{"compound": "FeCoNi2", "space_group": "I4/mmm", "method": "DFT-r2SCAN", "magnetisation [T]": 1.60, "spin polarisation at Fermi level [%]": -53}